Computed values

* 3-atom Co cluster on α-SiO2(101) (cristobalite) with a surface Cl density of 4.9 nm⁻², most stable cluster geometry obtained, surface reaction not included: rev-vdW-DF2 (remark: the same calculation in r2SCAN+rVV10 missed its lab check; an atom lies within the surface; may include a change of the surface itself; rests on an intact structure that is metastable against reacting with the surface; a cluster reacted with the surface in this method; the flat form may be barely stable, or a saddle) average adatom–adatom binding energy per atom of the cluster, isolated-adatom reference (positive = attractive) 1.07 eV, detachment energy of one atom to an isolated adatom 2.09 eV
* cluster of 3 iron atoms on hydroxylated monoclinic HfO2(-111) with terminal and bridging OH densities of 2.3 and 2.3 per nm², most stable cluster geometry obtained, surface reaction not included: r²SCAN+rVV10 (remark: this method missed its lab check; rests on an intact structure that is metastable against reacting with the surface) average adatom–adatom binding energy per atom of the cluster, isolated-adatom reference (positive = attractive) 0.64 eV, E_form per atom (vs. bulk metal) 2.16 eV, per-atom atomisation energy of the adsorbed cluster into gas-phase atoms, leaving the clean slab 2.73 eV
* 2-atom Pd cluster on the Ag(111) surface, most stable cluster geometry obtained, surface reaction not included: PBEsol (remark: the same calculation in r2SCAN+rVV10 missed its lab check) average adatom–adatom binding energy per atom of the cluster, isolated-adatom reference (positive = attractive) 0.23 eV, detachment energy of one atom to an isolated adatom 0.47 eV, E_form per atom (vs. bulk metal) 1.24 eV, per-atom atomisation energy of the adsorbed cluster into gas-phase atoms, leaving the clean slab 3.21 eV